Calculated properties

compound & system & theory & remark & result \\
\hline
a-GaZnO (Ga:Zn = 2:1) & Zn atom (bonded to 4 O; 3.42 Å from the defect) at an O vacancy (charge 0; the missing O was bonded to 3 Ga; nearest metals Ga at 1.6 Å, Ga at 1.7 Å, Zn at 3.4 Å, Zn at 3.4 Å and Ga at 3.5 Å) & DFT-r2SCAN & such values missed their lab check; a learned potential made the glass; includes a lasting rearrangement of the glass; the sign means little, as η is near 1 & ⁶⁷Zn NQCC (C_Q) -12.3 MHz; quadrupolar asymmetry 0.97 \\
a-InZnO (In:Zn = 1:2) & Zn atom (bonded to 3 O; to 4 O without the defect; 1.84 Å from the defect) at an O vacancy with one H 2.5 Å away (charge -1; as H on metal; the missing O was bonded to 1 In and 3 Zn; the metals nearest to the vacant site are In at 1.6 Å, Zn at 1.8 Å, Zn at 1.8 Å, Zn at 2.1 Å and In at 3.4 Å) & HSE06 on r2SCAN geometries & such values missed their lab check; a learned potential made the glass; it may ionize in a larger cell; metals trap two of the electrons, and in HSE06 such forms are almost never as stable as charge +1 & ⁶⁷Zn NQCC (C_Q) -13.6 MHz \\
amorphous indium gallium zinc oxide with an atomic ratio of In:Ga:Zn = 2:1:3 & Zn atom (bonded to 4 O at 1.90 to 2.00 Å), pristine, quenched model 6 & LAK on r2SCAN geometries & such values missed their lab check; a learned potential made the glass & ⁶⁷Zn NQCC (C_Q) -19.5 MHz \\
a-InZnO (In:Zn = 1:5) & Zn atom (with a share of the trapped electrons; neighbours O at 1.93, 1.98 and 2.07 Å; nearest metal Zn at 2.43 Å; 1.5 Å from the defect) at an O vacancy (charge 0; the missing O was bonded to 1 In and 3 Zn; nearest metals Zn at 1.3 Å, Zn at 1.5 Å, Zn at 2.1 Å, In at 2.6 Å and In at 3.4 Å) & DFT-r2SCAN & such values missed their lab check; a learned potential made the glass; includes a lasting rearrangement of the glass & ⁶⁷Zn NQCC (C_Q) -13.1 MHz; quadrupolar asymmetry 0.89 \\
a-GaZnO (Ga:Zn = 1:2) & Zn atom (bonded to 4 O; 3.97 Å from the defect) at an O vacancy holding one H (charge +1; as H on metal; the missing O was bonded to 2 Ga and 1 Zn; nearest metals Zn at 1.9 Å, Ga at 2.0 Å, Ga at 2.4 Å, Zn at 3.2 Å and Ga at 3.3 Å) & HSE06 on r2SCAN geometries & such values missed their lab check; a learned potential made the glass & ⁶⁷Zn NQCC (C_Q) 18.9 MHz \\
a-GaZnO (Ga:Zn = 1:5) & Zn atom (bonded to 4 O; 2.70 Å from the defect) at interstitial H (charge -1; as H on metal; nearest metals Zn at 1.5 Å, Zn at 2.0 Å, Zn at 2.7 Å, Zn at 2.8 Å and Zn at 3.0 Å) & LAK on r2SCAN geometries & such values missed their lab check; a learned potential made the glass; usually not the lowest form at this charge & ⁶⁷Zn NQCC (C_Q) 16.7 MHz \\
amorphous indium gallium zinc oxide with an atomic ratio of In:Ga:Zn = 1:3:6 & Zn atom (bonded to 4 O at 1.94 to 2.10 Å), pristine, quenched model 6 & r2SCAN with semicore states & such values missed their lab check; a learned potential made the glass; the sign means little, as η is near 1 & ⁶⁷Zn NQCC (C_Q) -15.9 MHz \\
a-InZnO (In:Zn = 1:3) & Zn atom (bonded to 4 O at 1.96 to 2.05 Å), pristine, quenched model 6 & r2SCAN with semicore states & such values missed their lab check; a learned potential made the glass & ⁶⁷Zn NQCC (C_Q) 15.7 MHz \\